| Crystal | Case | Functional | Remark | Result |
|---|---|---|---|---|
| (0001) surface of β-Si3N4 with 6.0 NH2 nm⁻² and 6.0 NH nm⁻² | etch step (*N)2SiF2 + H(g) → (*N)SiHF2 + *N• (H• breaking the Si-N back bond, from the Si side; once the site has reacted with 1 HF; the site also has a dative bond to *NH2), simulation cell with a 1.50 nm² cross-section parallel to the surface | r²SCAN+rVV10 | - | Bader charge of the reacting N atom at the transition state -1.87 e; Bader charge of the reacting Si atom at the transition state 3.21 e; Bader charge of the reacting H atom at the transition state -0.65 e |
| bare (110) face of molybdenum | reaction [C6H5N]H* + InMe3 → [C6H5N]InMe2* + CH4 (InMe3 = trimethylindium) at a full inhibitor layer of aniline (bound by aniline → C6H6N* + ½ H2; 2.6 per nm²), cell footprint 1.54 nm² | r²SCAN+rVV10 | - | Bader charge of the reacting N atom at the transition state -1.28 e; Bader charge of the reacting H atom at the transition state 0.34 e; Bader charge of the reacting In atom at the transition state 1.33 e; Bader charge of the reacting C atom at the transition state -0.39 e |
| bare Ru(0001) | reaction Ru(EtCp)(NC4H4) → Ru(EtCp)* + NC4H4* (Ru(EtCp)(NC4H4) = (ethylcyclopentadienyl)(pyrrolyl)ruthenium) at a full inhibitor layer of (dimethylamino)trimethylsilane (bound by SiMe3(NMe2) → SiC5H14N* + ½ H2; 1.9 per nm²), 1.57 nm² cell | r²SCAN+rVV10 | the inhibitors move aside, over an unknown barrier | Bader charge of the reacting N atom at the transition state -1.25 e |